First-principles data

We ran GGA-PBE on NiBiO3 (space group R3c, no. 161) (remark: doubtful) and found that its magnetization M is 0.2 μB/atom.